## orthorhombic HgO, +3.38% [100]/[001] shear strain
vdW-DF-cx results
remark: doubtful: it relaxed to a cell whose proportions differ from the given one's by over 8%
strain energy: 1.285 meV/atom
shearing stress (τ): 0.830 GPa

## Pd4S (space group P-421c), +2% uniaxial strain along [110]
HSE results
N(E) within ~0.2 eV of E$_F$: 0.370 states/eV per atom
strain energy: 2.145 meV/atom
uniaxial stress (+ tensile, − compressive): 2.289 GPa

## K6Au2IBr3 (space group C2)
PET-MAD-S 1.6+D3(BJ) (machine-learned potential) results
incompressibility: 15 GPa

## Ca2SnSe2S (space group Imm2)
B3LYP results
remark: doubtful: it includes the strain energy of another functional's geometry
enthalpy of mixing ΔH$_{mix}$ from the Immm end members Ca$_2$SnS$_3$ and Ca$_2$SnSe$_3$: 7.818 meV/atom